Computed values

* Al₂O₃ (amorphous, 7.2 surface OH per nm²), Cl atom (in Cl5Si2; bonded to Si; one of 5 alike) of the adsorbed product of the step O-H* + Si2Cl6 → O-Si(SiCl3)Cl2* + HCl (SiCl3 = trichlorosilyl), coverage 0.90 per nm²: HSE06 ΔSCF on r2SCAN+rVV10 geometries (remark: not checked against measurements; one small patch, and a learned potential made the glass; the surface is metastable, as it has a lower form; the product may have lower forms) core-level Cl 2p3/2 binding-energy shift (relative to Cl bonded to Si in gaseous Si2Cl6) -1.17 eV
* bare Pt(111) surface, Cl atom (bonded to Hf, and to Pt of the surface; one of 3 alike) of intact adsorbed HfCl4, coverage 0.94 per nm²: PBEsol ΔSCF on r2SCAN+rVV10 geometries (remark: not checked against measurements) core-level Cl 2p3/2 binding-energy shift (relative to Cl bonded to Hf in gaseous HfCl4, after adding the adsorbate-free surface's work function) -2.21 eV
* InGaZnO₄ (amorphous, 6.9 surface OH per nm²), Cl atom (bonded to Ta, and to Zn of the surface) of intact adsorbed TaCl5, coverage 0.86 per nm²: r2SCAN ΔSCF on r2SCAN+rVV10 geometries (remark: not checked against measurements; one small patch, and a learned potential made the glass; the surface is metastable, as it has a lower form; at best metastable, as a reacted form is lower; a bond of the surface opens) core-level Cl 2p3/2 binding-energy shift (relative to Cl bonded to Ta in gaseous TaCl5, a mean over 5 such atoms) -2.26 eV, initial-state part of the Cl 2p3/2 shift (relative to Cl bonded to Ta in gaseous TaCl5, a mean over 5 such atoms) -1.23 eV, final-state (screening) part of the Cl 2p3/2 shift (relative to Cl bonded to Ta in gaseous TaCl5, a mean over 5 such atoms) -1.03 eV
* bare Rh(111), Cl atom (bonded to W, and to 2 Rh of the surface; Cl-W 2.59 Å, Cl-surface Rh 2.49 to 2.52 Å) of intact adsorbed WOCl4, coverage 1.01 per nm²: PBEsol ΔSCF on r2SCAN+rVV10 geometries (remark: not checked against measurements; partly dissociated, with a bond stretched by over 18%; at best metastable, as a reacted form is lower) core-level Cl 2p3/2 binding-energy shift (relative to Cl bonded to W in gaseous WOCl4, after adding the adsorbate-free surface's work function) -1.88 eV
* hydroxylated (001) surface of monoclinic HfO₂ with 7.6 bridging OH groups per nm², Cl atom (in Cl5Si2; bonded to Si; Cl-Si 2.23 Å) of the adsorbed product of the step O-H* + Si2Cl6 → O-Si(SiCl3)Cl2* + HCl (SiCl3 = trichlorosilyl), coverage 0.95 per nm²: PBEsol ΔSCF on r2SCAN+rVV10 geometries (remark: not checked against measurements; the product may have lower forms) core-level Cl 2p3/2 binding-energy shift (relative to Cl bonded to Si in gaseous Si2Cl6) -3.21 eV
* bare TiN(100), Cl atom (bonded to Ge, and to Ti of the surface; one of 4 alike) of intact adsorbed GeCl4, coverage 0.86 per nm²: r2SCAN ΔSCF on r2SCAN+rVV10 geometries (remark: not checked against measurements; partly dissociated, with a bond stretched by over 18%) core-level Cl 2p3/2 binding-energy shift (relative to Cl bonded to Ge in gaseous GeCl4, after adding the adsorbate-free surface's work function) -4.93 eV, initial-state part of the Cl 2p3/2 shift (relative to Cl bonded to Ge in gaseous GeCl4, after adding the adsorbate-free surface's work function) -2.62 eV, final-state (screening) part of the Cl 2p3/2 shift (relative to Cl bonded to Ge in gaseous GeCl4, after adding the adsorbate-free surface's work function) -2.31 eV
* bare Co(0001) surface, Cl atom (bonded to Al, and to Co of the surface; one of 3 alike) of intact adsorbed AlCl3, coverage 1.19 per nm²: PBEsol ΔSCF on r2SCAN+rVV10 geometries (remark: not checked against measurements; at best metastable, as a reacted form is lower) core-level Cl 2p3/2 binding-energy shift (relative to Cl bonded to Al in gaseous AlCl3, after adding the adsorbate-free surface's work function) -2.71 eV
* bare GaN (101̄0) substrate, Cl atom (in AlCl2; bonded to Al, and to Ga of the surface) of reacted AlCl3 (split into AlCl2 (on Ga and N) and Cl (on Ga)), coverage 1.01 per nm²: r2SCAN ΔSCF on r2SCAN+rVV10 geometries (remark: not checked against measurements; other products may be lower) core-level Cl 2p3/2 binding-energy shift (relative to Cl bonded to Al in gaseous AlCl3) -1.82 eV, initial-state part of the Cl 2p3/2 shift (relative to Cl bonded to Al in gaseous AlCl3) 0.12 eV, final-state (screening) part of the Cl 2p3/2 shift (relative to Cl bonded to Al in gaseous AlCl3) -1.94 eV
* fluorinated wurtzite ZnO(10-10), with 11.9 F per nm², Cl atom (in Cl4Ta; bonded to Ta, and to Zn of the surface; one of 2 alike) of reacted TaCl5 (split into Cl4Ta (on F, O and Zn) and Cl (on Zn)), coverage 0.75 per nm²: HSE06 ΔSCF on r2SCAN+rVV10 geometries (remark: not checked against measurements; the surface is metastable, as it has a lower form; other products may be lower) core-level Cl 2p3/2 binding-energy shift (relative to Cl bonded to Ta in gaseous TaCl5, a mean over 5 such atoms) 0.24 eV
* clean β-Si₃N₄(0001) slab, Cl atom (bonded to Si of the surface; one of 2 alike) of reacted Si2Cl6 (split into Cl4Si2 (on N and Si) and 2 × Cl (on Si)), coverage 0.67 per nm²: HSE06 ΔSCF on r2SCAN+rVV10 geometries (remark: not checked against measurements; the surface is metastable, as it has a lower form; other products may be lower) core-level Cl 2p3/2 binding-energy shift (relative to Cl bonded to Si in gaseous Si2Cl6) -1.67 eV
* bare Ir(111), Cl atom (bonded to W; Cl-W 2.35 Å) of intact adsorbed WCl6, coverage 0.98 per nm²: RPBE ΔSCF on r2SCAN+rVV10 geometries (remark: not checked against measurements; at best metastable, as a reacted form is lower; a charge-transfer final state, so the main line may lie higher) core-level Cl 2p3/2 binding-energy shift (relative to Cl bonded to W in gaseous WCl6, after adding the adsorbate-free surface's work function) -2.75 eV
* pristine bixbyite-type In₂O₃(111), Cl atom (in Cl4Ta; bonded to Ta, and to In of the surface; Cl-Ta 2.85 Å, Cl-surface In 2.52 Å) of reacted TaCl5 (split into Cl4Ta (on In and O) and Cl (on In)), coverage 0.56 per nm²: HSE06 ΔSCF on r2SCAN+rVV10 geometries (remark: not checked against measurements; other products may be lower) core-level Cl 2p3/2 binding-energy shift (relative to Cl bonded to Ta in gaseous TaCl5, a mean over 5 such atoms) -2.56 eV